First-principles data

Formula & Symmetry & Theory & Remark & Energy of mixing from ZrS2 and ZrSe2 in the Fd-3m structure [meV/atom] \\
\hline
ordered ZrSe0.25S1.75 & R3m & r2SCANh & doubtful: it includes the strain energy of another functional's geometry & 0.707 \\